Compound; Space group; Method; Result
InGa4Bi; F-43m, No. 216; r2SCAN; "mean Bader charge (In) 0.21 e; mean Bader charge (Ga) -0.06 e; mean Bader charge (Bi) 0.04 e"
Y5Ru4Pd; P4/mmm, No. 123; r2SCAN; "mean Bader charge (Y) 1.53 e; mean Bader charge (Ru) -1.56 e; mean Bader charge (Pd) -1.39 e"
Li5AlS4; Pmmn, No. 59; r2SCAN; "mean Bader charge (Li) 0.89 e; mean Bader charge (Al) 2.36 e; mean Bader charge (S) -1.70 e"
Ti3NiBi; P2_1/m, No. 11; r2SCAN; "mean Bader charge (Ti) 0.98 e; mean Bader charge (Ni) -1.49 e; mean Bader charge (Bi) -1.44 e"
Tl3CeTe3; P21/m; r2SCAN+rVV10; "mean Bader charge (Tl) 0.41 e; mean Bader charge (Ce) 1.67 e; mean Bader charge (Te) -0.97 e"
LaScSe3; Pnma, No. 62; r2SCAN+rVV10; "mean Bader charge (La) 1.86 e; mean Bader charge (Sc) 1.79 e; mean Bader charge (Se) -1.22 e"
Li3LuP2; P-3m1, No. 164; r2SCAN; "mean Bader charge (Li) 0.85 e; mean Bader charge (Lu) 1.82 e; mean Bader charge (P) -2.19 e"
Sc2AuAl2; P4/mbm; r2SCAN; "mean Bader charge (Sc) 1.45 e; mean Bader charge (Au) -2.83 e; mean Bader charge (Al) -0.03 e"
Ni2CoSb; P4/mmm; r2SCAN; "mean Bader charge (Ni) -0.13 e; mean Bader charge (Co) 0.04 e; mean Bader charge (Sb) 0.22 e"
BaMg2Pd2Ga2; R-3m, No. 166; r2SCAN; "mean Bader charge (Ba) 1.22 e; mean Bader charge (Mg) 1.54 e; mean Bader charge (Pd) -1.51 e; mean Bader charge (Ga) -0.63 e"
NbSn2; P6222; r2SCAN; "mean Bader charge (Nb) 0.71 e; mean Bader charge (Sn) -0.35 e"
BaAgAu2Zn; I-4m2, No. 119; r2SCAN; "mean Bader charge (Ba) 1.35 e; mean Bader charge (Ag) -0.07 e; mean Bader charge (Au) -0.79 e; mean Bader charge (Zn) 0.31 e"
CsCdPdF5; Imma, No. 74; r2SCAN; "mean Bader charge (Cs) 0.94 e; mean Bader charge (Cd) 1.51 e; mean Bader charge (Pd) 1.09 e; mean Bader charge (F) -0.71 e"
RhNb3Se6; P6_322, No. 182; r2SCAN; "mean Bader charge (Rh) 0.28 e; mean Bader charge (Nb) 1.39 e; mean Bader charge (Se) -0.74 e"
LaCu2ZnGa; I-4m2, No. 119; r2SCAN; "mean Bader charge (La) 1.54 e; mean Bader charge (Cu) -0.61 e; mean Bader charge (Zn) -0.11 e; mean Bader charge (Ga) -0.22 e"
Sc3Au4Si4; Immm, No. 71; r2SCAN; "mean Bader charge (Sc) 1.60 e; mean Bader charge (Au) -1.10 e; mean Bader charge (Si) -0.10 e"
SrUO2(TeO3)2; C2/m, No. 12; r2SCAN+rVV10; "mean Bader charge (Sr) 1.69 e; mean Bader charge (U) 3.04 e; mean Bader charge (Te) 2.37 e; mean Bader charge (O) -1.19 e"
Ba2NdInS5; Cmc2_1, No. 36; r2SCAN+rVV10; "mean Bader charge (Ba) 1.49 e; mean Bader charge (Nd) 1.93 e; mean Bader charge (In) 1.30 e; mean Bader charge (S) -1.24 e"
Zr2Ag; P4/nmm, No. 129; r2SCAN; "mean Bader charge (Zr) 0.41 e; mean Bader charge (Ag) -0.75 e"
AcRh2Si; Cmcm, No. 63; r2SCAN; "mean Bader charge (Ac) 1.68 e; mean Bader charge (Rh) -1.09 e; mean Bader charge (Si) 0.49 e"
CuInSn; F-43m, No. 216; r2SCAN; "mean Bader charge (Cu) -0.37 e; mean Bader charge (In) 0.33 e; mean Bader charge (Sn) 0.04 e"
MnRh5Se8; F-43m, No. 216; r2SCAN; "mean Bader charge (Mn) 1.06 e; mean Bader charge (Rh) 0.33 e; mean Bader charge (Se) -0.34 e"
CoHfTe2; Cmce, No. 64; r2SCAN+rVV10; "mean Bader charge (Co) -0.32 e; mean Bader charge (Hf) 1.57 e; mean Bader charge (Te) -0.62 e"
Ca2RuIr3Ga4; P-4m2; r2SCAN; "mean Bader charge (Ca) 1.45 e; mean Bader charge (Ru) -0.58 e; mean Bader charge (Ir) -1.35 e; mean Bader charge (Ga) 0.43 e"
SrMgF4; P21/c; r2SCAN; "mean Bader charge (Sr) 1.73 e; mean Bader charge (Mg) 1.79 e; mean Bader charge (F) -0.88 e"
Li3B7O12; P-1; r2SCAN; "mean Bader charge (Li) 0.91 e; mean Bader charge (B) 2.43 e; mean Bader charge (O) -1.65 e"
BiMg2O4; C2/m, No. 12; r2SCAN; "mean Bader charge (Bi) 2.21 e; mean Bader charge (Mg) 1.75 e; mean Bader charge (O) -1.42 e"
CaMgAu2Ga; I-4m2, No. 119; r2SCAN; "mean Bader charge (Ca) 1.46 e; mean Bader charge (Mg) 1.56 e; mean Bader charge (Au) -1.54 e; mean Bader charge (Ga) 0.07 e"
Li6Ge2O7; P2_1/c, No. 14; r2SCAN; "mean Bader charge (Li) 0.89 e; mean Bader charge (Ge) 2.41 e; mean Bader charge (O) -1.45 e"
Ti9Fe2Ru18B8; P4/mbm; r2SCAN; "mean Bader charge (Ti) 1.49 e; mean Bader charge (Fe) 0.56 e; mean Bader charge (Ru) -0.69 e; mean Bader charge (B) -0.26 e"
Tl2Nb3Cl9; C2/m; r2SCAN+rVV10; "mean Bader charge (Tl) 0.77 e; mean Bader charge (Nb) 1.39 e; mean Bader charge (Cl) -0.63 e"
TiCu2; I4/mmm, No. 139; r2SCAN; "mean Bader charge (Ti) 1.32 e; mean Bader charge (Cu) -0.66 e"